Q: What does DD-PBE0 on HSE06 geometries give for Cu replacing Hf (Cu_Hf) in ordered Hf0.5Zr0.5O2 (Pc) (polar orthorhombic phase, Hf and Zr in alternate (001) planes, charge 0, spin 3/2, about C1 symmetry, nucleus: O with 1 Cu at 2.05 Å, 2 Zr at 2.13 to 2.33 Å and 1 Hf at 2.24 Å, 2.05 Å from the atom with the most spin) (remark: a lower, rearranged state exists)?
A: The isotropic hyperfine interaction with the oxygen-17 nucleus is -15.8 MHz, the anisotropic ¹⁷O hyperfine coupling constant b (A∥ = a + 2b) is -8.29 MHz, the ¹⁷O CQ is -3.21 MHz and the site spin magnetisation (Voronoi-cell integration) is 0.143 electrons.

Q: What does DD-PBE0 on HSE06 geometries give for Mg on Si's site next to P on Si's site in alpha-quartz SiO2 (P3221) (charge 0, spin 1/2, about C1 symmetry, nucleus: O with 1 Si at 1.65 Å and 1 Mg at 1.99 Å, with the most spin) (remark: HSE06, which gave the structure, may spread the hole too far)?
A: The isotropic hyperfine interaction with the oxygen-17 nucleus is -56.1 MHz, the anisotropic ¹⁷O hyperfine coupling constant b (A∥ = a + 2b) is -134 MHz, the ¹⁷O CQ is -15.4 MHz and the site spin magnetisation (Voronoi-cell integration) is 0.904 electrons.